Computed values

At the HSE06 level, the Hf-Sc-Zn-Al compound HfSc<sub>3</sub>Zn<sub>2</sub>Al<sub>6</sub> (R3m) (remark: doubtful: it includes the strain energy of another functional's geometry) shows a formation energy referenced to the R-3m phases of Sc<sub>2</sub>ZnAl<sub>3</sub> and Hf<sub>2</sub>ZnAl<sub>3</sub> of 12.69 meV per atom.